First-principles data

We ran r2SCAN+rVV10 on rhombohedral Au<sub>3</sub>SbS<sub>3</sub> (#161) and found that its volume is 22 Å³/atom. We ran r2SCAN meta-GGA on Ti3In (I4/mmm) and found that its volume is 18 Å³/atom.